Computed values

With r²SCAN, we obtain for an O vacancy holding one H in amorphous InGaZnO4 (charge 0, with H bonded to Zn at 1.71 Å, Zn at 1.76 Å, and 2.82 Å from the nearest O) (remark: a learned potential made the glass) a net charge on H by Bader partitioning of -0.44 e.